DFT (LDA) predicts that perovskite SrHfO3 with 1 Mg for Hf and 1 W for Hf in 8 formula units (lowest arrangement found, stress-free, space group P-1, pseudocubic axes a ≤ b ≤ c, single domain at 0 K and fixed strain) (remark: not checked against measurements) has an εr along a between E = −1 and +1 MV/cm of 36.0, a dielectric polarisation induced along a by a 1 MV cm⁻¹ field of 3.10 μC cm⁻² and an ESD at 1 MV/cm along a of 1.54 J/cm³. r²SCAN+rVV10 with PBEsol's Born charges and ε∞ gives an anatase TiO2/ZrO2 (001) superlattice (5 and 1 cation planes in turn, stress-free, space group C2, the ideal anatase cell's axes a ≤ b, single domain at 0 K and fixed strain) (remark: this method missed its lab check; functionals disagree on whether it's polar; the cell is polar, so this may be a frozen ferroelectric's response) an out-of-plane dielectric constant between fields of ±1 MV/cm of 25.2, an induced polarization P_ind (1 MV/cm, E ⊥ layers) of 2.14 μC cm⁻² and an energy storage density (ESD) for a cross-plane field of 1 MV/cm of 1.08 J/cm³. DFT (LDA) gives Dy/Ta co-substituted anatase TiO2 with 1 Dy and 1 Ta on the Ti sublattice per 16 f.u. (lowest arrangement found, stress-free, space group P1, the ideal anatase cell's axes a ≤ b, single domain at 0 K and fixed strain) (remark: the same calculation in r2SCAN+rVV10 missed its lab check; the cell is polar, so this may be a frozen ferroelectric's response) an εr along a between E = −1 and +1 MV/cm of 68.7, a P(1 MV/cm) − P(0) along a in the stiffer sense of 5.83 μC cm⁻², a stored energy density ∫E dP from 0 to 1 MV/cm along a, in the stiffer sense of 2.59 J/cm³, a dielectric polarisation induced along a by a 1 MV cm⁻¹ field in the higher-permittivity sense of 6.17 μC cm⁻² and a volumetric energy density on charging to 1 MV cm⁻¹ in the dielectrically softer sense along a of 2.65 J/cm³. DFT (LDA) predicts that a rutile TiO2 supercell of 12 formula units containing 1 titanium vacancy and 4 V substituting for Ti (lowest arrangement found, stress-free, space group P1, the ideal rutile cell's axes a ≤ b, single domain at 0 K and fixed strain) (remark: the same calculation in r2SCAN+rVV10 missed its lab check; the cell is polar, so this may be a frozen ferroelectric's response; undoped rutile TiO2 comes out much too soft) has a large-signal permittivity along c over ±1 MV/cm of 122, a field-induced polarisation along c at 1 MV/cm, stiffer sense of 10.58 μC cm⁻², an energy-storage density W at E = 1 MV/cm (E ∥ c, stiffer polarity) of 5.20 J/cm³, a P_ind (1 MV/cm, c axis, softer polarity) of 10.80 μC cm⁻² and a stored energy density W at E = 1 MV/cm (E ∥ c, softer sense) of 5.36 J/cm³. DFT (LDA) gives perovskite BaTiO3 with 1 La for Ba and 1 Sc for Ti in 8 formula units (one quasi-random cell, stress-free, space group R3m, pseudocubic axes a ≤ b ≤ c, single domain at 0 K and fixed strain) (remark: the same calculation in r2SCAN+rVV10 missed its lab check; seems to include a switch that may be irreversible; the cell is polar, so this may be a frozen ferroelectric's response) a large-signal permittivity along c over ±1 MV/cm of 226, a field-induced polarisation along c at 1 MV/cm, stiffer sense of 5.38 μC cm⁻², an energy-storage density W at E = 1 MV/cm (E ∥ c, stiffer polarity) of 2.53 J/cm³, a P_ind (1 MV/cm, c axis, softer polarity) of 34.41 μC cm⁻² and a stored energy density W at E = 1 MV/cm (E ∥ c, softer sense) of 12.02 J/cm³. r²SCAN+rVV10 with PBEsol's Born charges and ε∞ predicts that perovskite (CaTiO3)_8 containing 1 Ca-site Bi and 1 Ti-site Sc (one quasi-random cell, stress-free, space group P1, pseudocubic axes a ≤ b ≤ c, single domain at 0 K and fixed strain) (remark: this method missed its lab check; the perovskite cell's tilts and polarity may come from its cation order; functionals disagree on how polar it is; seems to include a switch that may be irreversible; the cell is polar, so this may be a frozen ferroelectric's response; r2SCAN+rVV10 overestimates undoped CaTiO3's permittivity) has a large-signal εr (E ∥ b, ±1 MV/cm) of 161, an electric-field-induced polarisation at 1 MV/cm along the stiffer of +b and −b of 10.29 μC cm⁻², a dielectric energy density at 1 MV/cm applied in the less easily polarised sense of the b axis of 4.66 J/cm³, a change in polarization on applying 1 MV/cm along the softer of the ±b directions of 18.01 μC cm⁻² and a dielectric energy density at 1 MV/cm applied in the more easily polarised sense of the b axis of 6.34 J/cm³. DFT-PBEsol predicts that perovskite (BaZrO3)_8 containing 1 Ba-site La and 1 O-site N (lowest arrangement found, stress-free, space group P1, pseudocubic axes a ≤ b ≤ c, single domain at 0 K and fixed strain) (remark: not checked against measurements; functionals disagree on whether it's polar; seems to include a switch that may be irreversible; the cell is polar, so this may be a frozen ferroelectric's response) has a large-signal εr (E ∥ b, ±1 MV/cm) of 71.4, an electric-field-induced polarisation at 1 MV/cm along the stiffer of +b and −b of 4.66 μC cm⁻², a dielectric energy density at 1 MV/cm applied in the less easily polarised sense of the b axis of 2.25 J/cm³, a change in polarization on applying 1 MV/cm along the softer of the ±b directions of 7.80 μC cm⁻² and a dielectric energy density at 1 MV/cm applied in the more easily polarised sense of the b axis of 2.89 J/cm³. DFT-PBEsol gives Ruddlesden-Popper Sr4Ti3O10 with 1 K for Sr and 1 Ta for Ti in 2 formula units (lowest arrangement found, stress-free, space group C2, the ideal Ruddlesden-Popper cell's axes a ≤ b, single domain at 0 K and fixed strain) (remark: the same calculation in r2SCAN+rVV10 missed its lab check; the cell is polar, so this may be a frozen ferroelectric's response) a large-signal εr (E ∥ b, ±1 MV/cm) of 112, a change in polarization along b on applying 1 MV/cm of 9.80 μC cm⁻² and an energy storage density at 1 MV/cm along b of 4.48 J/cm³. DFT-PBEsol gives Ruddlesden-Popper Sr4Ti3O10 with 2 Ti replaced by Hf per 2 formula units (lowest arrangement found, stress-free, space group P21/c, the ideal Ruddlesden-Popper cell's axes a ≤ b, single domain at 0 K and fixed strain) (remark: the same calculation in r2SCAN+rVV10 missed its lab check; the Ruddlesden-Popper cell can't hold tilts that may lower it; seems to include a switch that may be irreversible) a large-signal εr (E ∥ b, ±1 MV/cm) of 157, a change in polarization along b on applying 1 MV/cm of 13.84 μC cm⁻² and an energy storage density at 1 MV/cm along b of 5.51 J/cm³. DFT (LDA) predicts that rutile TiO2 with 2 Al for Ti and 1 Mo for Ti in 16 formula units (lowest arrangement found, stress-free, space group Fmm2, the ideal rutile cell's axes a ≤ b, single domain at 0 K and fixed strain) (remark: the same calculation in r2SCAN+rVV10 missed its lab check; functionals disagree on whether it's polar; undoped rutile TiO2 comes out much too soft) has a large-signal permittivity along c over ±1 MV/cm of 168, a field-induced polarisation along c at 1 MV/cm, stiffer sense of 13.98 μC cm⁻², an energy-storage density W at E = 1 MV/cm (E ∥ c, stiffer polarity) of 6.56 J/cm³, a P_ind (1 MV/cm, c axis, softer polarity) of 15.66 μC cm⁻² and a stored energy density W at E = 1 MV/cm (E ∥ c, softer sense) of 7.57 J/cm³. r²SCAN+rVV10 with PBEsol's Born charges and ε∞ gives Bi/K co-doped perovskite CaTiO3 (1 Bi_Ca + 1 K_Ca per 8 f.u.) (lowest arrangement found, stress-free, space group Pmm2, pseudocubic axes a ≤ b ≤ c, single domain at 0 K and fixed strain) (remark: this method missed its lab check; the perovskite cell's tilts and polarity may come from its cation order; functionals give different space groups; the cell is polar, so this may be a frozen ferroelectric's response; r2SCAN+rVV10 overestimates undoped CaTiO3's permittivity) a large-signal εr (E ∥ b, ±1 MV/cm) of 209, a change in polarization along b on applying 1 MV/cm of 18.43 μC cm⁻² and an energy storage density at 1 MV/cm along b of 6.89 J/cm³. r²SCAN+rVV10 with PBEsol's Born charges and ε∞ predicts that the perovskite compound PbTiO3 ((110) film at -2% biaxial strain, space group Pm, pseudocubic axes a ≤ b, single domain at 0 K and fixed strain) (remark: this method missed its lab check; the cell is polar, so this may be a frozen ferroelectric's response) has a cross-plane relative permittivity εr from the D–E chord between ±1 MV/cm of 67.7, an out-of-plane induced polarization at 1 MV/cm (stiffer sense) of 4.96 μC cm⁻² and an out-of-plane Wst at 1 MV/cm (stiffer field polarity) of 2.37 J/cm³. r²SCAN+rVV10 with PBEsol's Born charges and ε∞ gives a MgO/ZnO superlattice (rock salt, (111) orientation) (3 and 1 cation planes in turn, stress-free, space group R-3m, pseudocubic axes a ≤ b ≤ c, single domain at 0 K and fixed strain) (remark: not checked against measurements; r2SCAN+rVV10 misses the rise in permittivity seen in real (Be,Mg)O films) an out-of-plane dielectric constant between fields of ±1 MV/cm of 11.1, an induced polarization P_ind (1 MV/cm, E ⊥ layers) of 0.89 μC cm⁻² and an energy storage density (ESD) for a cross-plane field of 1 MV/cm of 0.45 J/cm³. DFT (LDA) predicts that Ruddlesden-Popper Sr4Ti3O10 with 1 Sr replaced by Ca per 2 formula units (stress-free, space group P1, the ideal Ruddlesden-Popper cell's axes a ≤ b, single domain at 0 K and fixed strain) (remark: the same calculation in r2SCAN+rVV10 missed its lab check; the cell is polar, so this may be a frozen ferroelectric's response) has an εr along a between E = −1 and +1 MV/cm of 127, a P(1 MV/cm) − P(0) along a in the stiffer sense of 10.55 μC cm⁻², a stored energy density ∫E dP from 0 to 1 MV/cm along a, in the stiffer sense of 4.59 J/cm³, a dielectric polarisation induced along a by a 1 MV cm⁻¹ field in the higher-permittivity sense of 11.74 μC cm⁻² and a volumetric energy density on charging to 1 MV cm⁻¹ in the dielectrically softer sense along a of 5.25 J/cm³. DFT-PBEsol predicts that B1 CaO with 1 substitutional Ba on the Ca sublattice per 16-formula-unit supercell (stress-free, space group Im-3m, pseudocubic axes a ≤ b ≤ c, single domain at 0 K and fixed strain) (remark: not checked against measurements) has a large-signal permittivity along c over ±1 MV/cm of 19.7, an induced polarization along c at 1 MV/cm of 1.65 μC cm⁻² and an energy-storage density W at E = 1 MV/cm (E ∥ c) of 0.83 J/cm³. DFT (LDA) gives perovskite-type BaZrO3 co-doped on the Ba sublattice with 1 La and 1 Na per 8 formula units (lowest arrangement found, stress-free, space group P-4m2, pseudocubic axes a ≤ b ≤ c, single domain at 0 K and fixed strain) (remark: not checked against measurements) a large-signal permittivity along c over ±1 MV/cm of 49.4, an induced polarization along c at 1 MV/cm of 4.28 μC cm⁻² and an energy-storage density W at E = 1 MV/cm (E ∥ c) of 2.16 J/cm³. DFT-PBEsol gives a MgO/BeO superlattice (rock salt, (001) orientation) (2 and 1 cation planes in turn, stress-free, space group Cm, pseudocubic axes a ≤ b, single domain at 0 K and fixed strain) (remark: not checked against measurements; the rock-salt cell is probably only metastable; functionals give different forms of the rock-salt cell; functionals disagree on how polar it is; r2SCAN+rVV10 misses the rise in permittivity seen in real (Be,Mg)O films) an out-of-plane dielectric constant between fields of ±1 MV/cm of 9.17, an induced polarization P_ind (1 MV/cm, E ⊥ layers) of 0.72 μC cm⁻² and an energy storage density (ESD) for a cross-plane field of 1 MV/cm of 0.36 J/cm³. DFT (LDA) predicts that perovskite CaTiO3 with 1 Zn for Ti and 2 La for Ca in 8 formula units (lowest arrangement found, stress-free, space group P1, pseudocubic axes a ≤ b ≤ c, single domain at 0 K and fixed strain) (remark: the same calculation in r2SCAN+rVV10 missed its lab check; the perovskite cell's tilts and polarity may come from its cation order; the cell is polar, so this may be a frozen ferroelectric's response; r2SCAN+rVV10 overestimates undoped CaTiO3's permittivity) has an εr along a between E = −1 and +1 MV/cm of 107, a P(1 MV/cm) − P(0) along a in the stiffer sense of 9.18 μC cm⁻², a stored energy density ∫E dP from 0 to 1 MV/cm along a, in the stiffer sense of 4.21 J/cm³, a dielectric polarisation induced along a by a 1 MV cm⁻¹ field in the higher-permittivity sense of 9.50 μC cm⁻² and a volumetric energy density on charging to 1 MV cm⁻¹ in the dielectrically softer sense along a of 4.42 J/cm³. DFT (LDA) predicts that perovskite-type SrTiO3 co-doped on the Sr sublattice with 1 Bi and 1 Na per 8 formula units (lowest arrangement found, stress-free, space group Pmm2, pseudocubic axes a ≤ b ≤ c, single domain at 0 K and fixed strain) (remark: the same calculation in r2SCAN+rVV10 missed its lab check; functionals give different space groups; the cell is polar, so this may be a frozen ferroelectric's response; omits the quantum motion that keeps real SrTiO3 non-polar) has a large-signal εr (E ∥ b, ±1 MV/cm) of 204, a change in polarization along b on applying 1 MV/cm of 18.02 μC cm⁻² and an energy storage density at 1 MV/cm along b of 7.72 J/cm³. DFT-PBEsol gives TiO2:Dy,H (rutile, 1 Dy_Ti + 1 H_i in 16 f.u.) (lowest arrangement found, stress-free, space group P1, the ideal rutile cell's axes a ≤ b, single domain at 0 K and fixed strain) (remark: the same calculation in r2SCAN+rVV10 missed its lab check; the rutile cell can't hold a distortion that may lower it; seems to include a switch that may be irreversible; the cell is polar, so this may be a frozen ferroelectric's response; undoped rutile TiO2 comes out much too soft) a large-signal permittivity along c over ±1 MV/cm of 336, a field-induced polarisation along c at 1 MV/cm, stiffer sense of 17.38 μC cm⁻², an energy-storage density W at E = 1 MV/cm (E ∥ c, stiffer polarity) of 7.47 J/cm³, a P_ind (1 MV/cm, c axis, softer polarity) of 41.98 μC cm⁻² and a stored energy density W at E = 1 MV/cm (E ∥ c, softer sense) of 15.81 J/cm³. DFT-PBEsol predicts that perovskite BaTiO3 with 1 Ti replaced by Ce in a supercell of 8 formula units (stress-free, space group R3m, pseudocubic axes a ≤ b ≤ c, single domain at 0 K and fixed strain) (remark: the same calculation in r2SCAN+rVV10 missed its lab check; the cell is polar, so this may be a frozen ferroelectric's response) has a large-signal permittivity along c over ±1 MV/cm of 34.4, a field-induced polarisation along c at 1 MV/cm, stiffer sense of 2.77 μC cm⁻², an energy-storage density W at E = 1 MV/cm (E ∥ c, stiffer polarity) of 1.37 J/cm³, a P_ind (1 MV/cm, c axis, softer polarity) of 3.15 μC cm⁻² and a stored energy density W at E = 1 MV/cm (E ∥ c, softer sense) of 1.62 J/cm³. DFT-PBEsol predicts that perovskite (CaTiO3)_8 containing 2 Ca-site Nd and 2 Ti-site Al (one quasi-random cell, stress-free, space group Pm, pseudocubic axes a ≤ b ≤ c, single domain at 0 K and fixed strain) (remark: the same calculation in r2SCAN+rVV10 missed its lab check; the perovskite cell's tilts and polarity may come from its cation order; the cell is polar, so this may be a frozen ferroelectric's response; r2SCAN+rVV10 overestimates undoped CaTiO3's permittivity) has an εr along a between E = −1 and +1 MV/cm of 110, a dielectric polarisation induced along a by a 1 MV cm⁻¹ field of 9.62 μC cm⁻² and an ESD at 1 MV/cm along a of 3.62 J/cm³. DFT (LDA) gives Pb/Ta co-substituted anatase TiO2 with 1 Pb and 2 Ta on the Ti sublattice per 16 f.u. (lowest arrangement found, stress-free, space group P1, the ideal anatase cell's axes a ≤ b, single domain at 0 K and fixed strain) (remark: the same calculation in r2SCAN+rVV10 missed its lab check; the cell is polar, so this may be a frozen ferroelectric's response; the gap is narrow, which makes responses unsure) a large-signal εr (E ∥ b, ±1 MV/cm) of 45.3, an electric-field-induced polarisation at 1 MV/cm along the stiffer of +b and −b of 3.83 μC cm⁻², a dielectric energy density at 1 MV/cm applied in the less easily polarised sense of the b axis of 1.90 J/cm³, a change in polarization on applying 1 MV/cm along the softer of the ±b directions of 4.02 μC cm⁻² and a dielectric energy density at 1 MV/cm applied in the more easily polarised sense of the b axis of 2.03 J/cm³. DFT-PBEsol predicts that perovskite CaTiO3 with 1 W for Ti and 1 Ca vacancy in 8 formula units (lowest arrangement found, stress-free, space group P1, pseudocubic axes a ≤ b ≤ c, single domain at 0 K and fixed strain) (remark: the same calculation in r2SCAN+rVV10 missed its lab check; the perovskite cell's tilts and polarity may come from its cation order; the cell is polar, so this may be a frozen ferroelectric's response; r2SCAN+rVV10 overestimates undoped CaTiO3's permittivity) has a large-signal εr (E ∥ b, ±1 MV/cm) of 164, an electric-field-induced polarisation at 1 MV/cm along the stiffer of +b and −b of 8.88 μC cm⁻², a dielectric energy density at 1 MV/cm applied in the less easily polarised sense of the b axis of 3.95 J/cm³, a change in polarization on applying 1 MV/cm along the softer of the ±b directions of 19.92 μC cm⁻² and a dielectric energy density at 1 MV/cm applied in the more easily polarised sense of the b axis of 9.43 J/cm³.